Computed values

According to r²SCAN+D3(BJ), vanadium-site Ta (Ta_{V}) in MoVSe2Te2 (P-6m2, No. 187) (1 in every 4 substituted) has a lattice constant a of 3.462 Å, a lattice constant c of 13.44 Å, a mean distance from the doped site to its 6 nearest neighbours of 2.580 Å and a change in volume per atom of 1.872 %. At the PET-MAD-S 1.6 (machine-learned potential) level, In4Sn5 (C2/m, No. 12) (remark: doubtful: it relaxed to a cell whose proportions differ from the given one's by over 8%) shows a bulk modulus of 45 GPa. According to MACE-MPA-0 (machine-learned potential), a neutral Zn interstitial in KZnB3O6 (P-1) (44-atom cell, from the pure elements) has a formation energy of 2.0 eV. According to AM05, Zn substituting for Fe in La2FeAlO6 (I4/m) (1 in 4) (remark: not the ground state) has a net spin moment of the cell of 13.99 μB and a largest spin moment on one atom of 3.933 μB. According to PBEsol, the (1 0 0) facet of CaPd2InGa (P4/nmm, No. 129) (8.7 Å thick layer) has a density of states within about 0.2 eV of the Fermi level of 0.499 states/eV per atom. According to HSE06, O-site Se (SeO) in MgAl2O4 spinel (Fd-3m, No. 227) (1 in every 32 substituted) has a calculated widest gap near the Fermi level of 5.312 eV and a calculated gap between filled and empty levels of 5.312 eV. At the MS0 level, corundum-type Ti2O3 (R-3c) shows a density of states within about 0.4 eV of the Fermi level of 0.436 states/eV per atom. According to r2SCAN, a neutral missing Ta atom (VTa) (site 2 of 3) in HfTa5C6 (P-3m1, No. 164) (48 atoms/cell) has a density of states within about 0.4 eV of the Fermi level of 0.268 states/eV per atom. At the HISS level, the (010) surface of Nb8Fe (Fmmm) (4.8 Å film) (remark: doubtful: it includes the strain energy of another functional's geometry) shows a surface energy of 2.7 J/m2. At the r2SCAN level, Pd3Ni3Ag2Sn4 (P2/m, No. 10) shows a lattice constant a of 5.571 Å, a lattice constant b of 4.480 Å and a lattice constant c of 7.766 Å. At the HISS level, a thin (100)-oriented layer of TaWAu (~8 Å thick, outermost Au replaced by Pt) shows a work function of 4.2 eV. According to PBEsol, Se substituting for Te in ZrTe (P-6m2) (1 in 18) has a density of states within about 0.4 eV of the Fermi level of 0.250 states/eV per atom.